Calculated properties

Q: What does r2SCAN meta-GGA give for orthorhombic SrMg5Ge2 (Immm)?
A: The ⟨V_Bader⟩(Sr) is 22.2 Å^3, the ⟨V_Bader⟩(Mg) is 10.9 Å^3 and the ⟨V_Bader⟩(Ge) is 49.4 Å^3.

Task: estimate the r2SCAN meta-GGA result for Si clathrate VIII.
Answer: ⟨V_Bader⟩(Si) 21.6 Å^3